Calculated properties

| crystal | space group | functional | average volume per atom [Å3/atom] |
|---|---|---|---|
| Ti3NiRh2 intermetallic | P4/mmm | r²SCAN | 14.3 |